First-principles data

| Crystal | Symmetry | System | Theory | Surface formation energy [J/m^2] |
|---|---|---|---|---|
| monoclinic WMo7N12 | #8 | (0 0 1) surface | r²SCAN | 2.34 |
| rhombohedral Ca3Au2 | #148 | (0001) surface | GGA-PBE | 0.59 |